According to r²SCAN+rVV10, Ni$_2$InSb$_3$ (No. 143) has an enthalpy of formation of -0.19 eV per atom.

According to DFT (r2SCAN), MgPtSn$_2$ (No. 63) has an enthalpy of formation of -0.41 eV per atom.

According to r²SCAN+rVV10, Cd$_2$BiBr (No. 33) has an enthalpy of formation of -0.26 eV per atom.

At the DFT (r2SCAN) level, TaNb$_8$Ge (No. 166) shows an enthalpy of formation of -0.08 eV per atom.

At the DFT (r2SCAN) level, Hf$_4$Mo (No. 198) (NM calculation) shows an enthalpy of formation of 0.09 eV per atom.

According to hybrid DFT (HSE06), Ca$_2$GaSnN$_3$ (No. 11) has an enthalpy of formation of -0.60 eV per atom.

At the DFT (r2SCAN) level, Pt$_4$Ge$_5$ (No. 116) shows an enthalpy of formation of -0.27 eV per atom.

At the DFT (r2SCAN) level, Li3Fe4As4 (P4mm) shows an enthalpy of formation of -0.40 eV per atom.

According to DFT (r2SCAN), AuAl$_5$Si$_4$ (No. 143) has an enthalpy of formation of -0.05 eV per atom.

According to DFT (r2SCAN), AgAsO$_3$ (No. 15) has an enthalpy of formation of -0.95 eV per atom.

At the r²SCAN+rVV10 level, PdF$_4$ (No. 5) shows an enthalpy of formation of -1.38 eV per atom.

According to DFT (r2SCAN), NiAlGe (No. 216) (NM calculation) has an enthalpy of formation of -0.42 eV per atom.

At the DFT (r2SCAN) level, Th$_4$Pt$_4$CdPb (No. 83) shows an enthalpy of formation of -1.13 eV per atom.

At the r²SCAN+rVV10 level, ScSnSbS$_5$ (No. 62) shows an enthalpy of formation of -0.93 eV per atom.

At the DFT (r2SCAN) level, HfZrTi$_2$Mn$_8$ (No. 160) shows an enthalpy of formation of -0.12 eV per atom.

According to r²SCAN+U+rVV10, Pb$_3$TiO$_4$ (No. 26) has an enthalpy of formation of -1.82 eV per atom.

According to DFT (r2SCAN), Mn2Pd6B (P4/mmm) has an enthalpy of formation of -0.42 eV per atom.

At the r²SCAN+rVV10 level, ZrSn2Se6 (P21/m) shows an enthalpy of formation of -0.78 eV per atom.

According to DFT (r2SCAN), W$_3$SiN$_6$ (No. 164) has an enthalpy of formation of -0.57 eV per atom.

According to r²SCAN+rVV10, TlZr$_3$F$_{13}$ (No. 164) has an enthalpy of formation of -3.81 eV per atom.

According to DFT (r2SCAN), HfTiMn$_4$ (No. 160) has an enthalpy of formation of -0.13 eV per atom.

According to r²SCAN+U, Sr$_3$NiO$_5$ (No. 12) has an enthalpy of formation of -2.38 eV per atom.

According to DFT (r2SCAN), HfMnNiZn$_2$Ge$_4$ (No. 156) has an enthalpy of formation of -0.27 eV per atom.

According to r²SCAN+U, NiV$_2$Cl$_6$ (No. 12) has an enthalpy of formation of -1.42 eV per atom.

According to r²SCAN+U, TiV$_2$O$_6$ (No. 31) has an enthalpy of formation of -2.73 eV per atom.

According to DFT (r2SCAN), Ta$_{10}$Ag$_{10}$Zn$_{17}$Ge$_4$ (No. 83) has an enthalpy of formation of -0.11 eV per atom.

According to r²SCAN+rVV10, Cu5TeS4 (R-3m) has an enthalpy of formation of -0.23 eV per atom.

At the vdW-DF3-opt2 level, BiB$_4$N$_4$ (No. 166) shows an enthalpy of formation of -1.15 eV per atom.

At the DFT (r2SCAN) level, Hf$_2$VN$_4$ (No. 160) shows an enthalpy of formation of -1.56 eV per atom.

According to DFT (r2SCAN), NaZnAl$_2$N$_3$ (No. 55) has an enthalpy of formation of -0.94 eV per atom.

At the r²SCAN+rVV10 level, SrPb$_3$Se$_4$ (No. 221) shows an enthalpy of formation of -1.10 eV per atom.

According to r²SCAN+rVV10, GeWO$_5$ (No. 85) has an enthalpy of formation of -2.09 eV per atom.